Calculated properties

Crystal; Space group; System; Theory; Result; measured
paratellurite (tellurium dioxide); -; -; r2SCAN+D4; "calculated density 6.00 g cm⁻³; E_hull (compound itself excluded from the hull) -64 meV atom⁻¹"; density = 6 g/cm³ (paratellurite, 293 K)
AcBiI; Cmcm, orthorhombic; -; r2SCAN+rVV10; "width of the hyperbolic energy window 1.13 eV; C* value in CIELAB colour space 6; CIE L* 62; a* (+ red, − green) 6; CIE b* 1; smallest principal plasma frequency ħω_p 0.28 eV"; -
SrPtRh2O6; C2/m, monoclinic; temperature: 300; DFT-r2SCAN; "four-phonon (4ph) share of scattering among the phonons responsible for heat transport at 300 K from the Peierls–Boltzmann equation in r2SCAN 6 %; phonon MFP at 50% of cumulative κL at 300 K from the Boltzmann transport equation with r2SCAN 38.6 nm"; -
LiAuSe; Fddd, orthorhombic; -; r2SCAN+rVV10; "calculated density 7.46 g cm⁻³; E_hull (compound itself excluded from the hull) 41 meV atom⁻¹; cohesive energy of the solid 3.41 eV atom⁻¹"; -
KLuZrSe4; P2/m, monoclinic; -; DFT-r2SCAN; net magnetic moment μ 0.00 μ_B/atom; -
MnF3 (manganese(III) fluoride); C2/c, monoclinic; -; r2SCAN+U; "calculated density 3.67 g cm⁻³; E_hull (compound itself excluded from the hull) -82 meV atom⁻¹"; density = 3.701 g/cm³ (monoclinic, VF3 type, powder, 291 K, X-ray diffraction)
TiTaN3; R3c, rhombohedral; -; DFT-r2SCAN; "calculated density 8.17 g cm⁻³; cohesive energy of the solid 6.74 eV atom⁻¹"; -
MgPt2Al2; P-3m1, trigonal; -; DFT-PBE; calculated VBM–CBM gap 0.00 eV; -
IrSbTe; P213, cubic; temperature: 300; Boltzmann equation in PET-OMAD (on a structure that the potential relaxed and DFT didn't); "average phonon thermal conductivity at 300 K from Boltzmann transport with an ML potential 17.90 W/m·K; maximum directional lattice thermal conductivity κ_lat at T = 300 K (BTE with MLIP force constants) 17.90 W/m·K; lattice contribution to the thermal conductivity at 300 K, minimized over direction (Boltzmann equation, ML interatomic potential) 17.9 W/m·K; max-to-min anisotropy ratio of the phonon thermal conductivity at 300 K from BTE calculations with a machine-learned force field 1.00; κL,avg (300 K, isotopically pure, BTE, MLIP) 18.30 W/m·K; average fractional linewidth Γ/ω at T = 300 K from the phonon BTE with an ML potential 0.2 %"; -
NaMg4(AsO4)3; I-42d, tetragonal; -; r2SCAN, of the electrons alone, at long wavelengths; "refractive index 1.707; birefringence δ 0.041"; -
TlPb2Nb3O10; Pmc21, orthorhombic; -; G₀W₀@r2SCAN, before the exciton; one-shot GW bandgap before subtracting the exciton binding energy 3.19 eV; -
marcasite-type osmium ditelluride; -; temperature: 300, grain: 50; Boltzmann equation in PET-MAD, on a structure that the potential relaxed and DFT didn't; "average phonon thermal conductivity at 300 K from Boltzmann transport with an ML potential 24.56 W/m·K; maximum directional lattice thermal conductivity κ_lat at T = 300 K (BTE with MLIP force constants) 28.88 W/m·K; lattice contribution to the thermal conductivity at 300 K, minimized over direction (Boltzmann equation, ML interatomic potential) 21.82 W/m·K; max-to-min anisotropy ratio of the phonon thermal conductivity at 300 K from BTE calculations with a machine-learned force field 1.32; κL,avg (300 K, isotopically pure, BTE, MLIP) 26.81 W/m·K; average fractional linewidth Γ/ω at T = 300 K from the phonon BTE with an ML potential 0.2 %"; -